Simulation summary

| Compound | Space group | Functional | Result |
|---|---|---|---|
| TlLaTe2 (thallium lanthanum telluride) | R-3m | r2SCAN+rVV10 | density 6.65 g/cm³; energy above competing phases -2 meV/atom; cohesive energy 4.22 eV/atom |
| K-Al-Bi compound KAlBi | C2/c | DFT (r2SCAN) | density 4.16 g/cm³; energy above competing phases 124 meV/atom; cohesive energy 2.48 eV/atom; states at Fermi level 0.11 per eV per atom |
| La-Al compound La5Al12 | Pmmm | DFT (r2SCAN) | density 4.11 g/cm³; energy above competing phases 17 meV/atom; cohesive energy 4.19 eV/atom; states at Fermi level 0.41 per eV per atom |
| Cs3PrN2 (cesium praseodymium nitride) | P-421m | DFT (r2SCAN) | density 2.62 g/cm³; energy above competing phases 100 meV/atom; states at Fermi level 0.54 per eV per atom |
| ordered ScSn0.5Si0.5Se3 | P-1 | r2SCAN+rVV10 | density 4.39 g/cm³; energy above competing phases 72 meV/atom; cohesive energy 4.45 eV/atom |
| TiCrIr2 | I4/mmm | DFT (r2SCAN) | density 14.05 g/cm³; energy above competing phases 34 meV/atom; cohesive energy 6.21 eV/atom; states at Fermi level 0.61 per eV per atom |
| La2TbTiO6 (lanthanum terbium titanium oxide) | P-62m | r2SCAN+U | density 6.07 g/cm³; energy above competing phases 65 meV/atom |
| Mn-Fe compound MnFe | Cmmm | DFT (r2SCAN) | density 7.31 g/cm³; cohesive energy 3.90 eV/atom; states at Fermi level 0.407 per eV per atom |
| Cu2Ge2O5 | Cmmm | DFT (r2SCAN) | density 5.49 g/cm³; energy above competing phases 132 meV/atom; cohesive energy 4.56 eV/atom |
| Sr3RuSb3 (strontium ruthenium antimonide) | P63/mcm | DFT (r2SCAN) | density 5.20 g/cm³; energy above competing phases 343 meV/atom; cohesive energy 3.42 eV/atom; states at Fermi level 0.16 per eV per atom |
| KMnF6 | R-3 | DFT (r2SCAN) | density 3.19 g/cm³; energy above competing phases 11 meV/atom; cohesive energy 3.69 eV/atom |
| Sr3LaWN5 | Cmcm | DFT (r2SCAN) | density 5.56 g/cm³; energy above competing phases 260 meV/atom; cohesive energy 5.12 eV/atom |
| AgSbO3 (silver antimonate) | C2/m | DFT (r2SCAN) | density 6.52 g/cm³; cohesive energy 3.93 eV/atom |
| BeB2C2 | Cc | DFT (r2SCAN) | density 2.31 g/cm³; energy above competing phases 25 meV/atom; cohesive energy 6.42 eV/atom |
| Dy-Yb-Hf compound DyYbHf | Pmmn | DFT (r2SCAN) | density 9.93 g/cm³; states at Fermi level 1.13 per eV per atom |
| SrFe8In4V2O24 | P-3m1 | r2SCAN+U | density 5.14 g/cm³; energy above competing phases 37 meV/atom |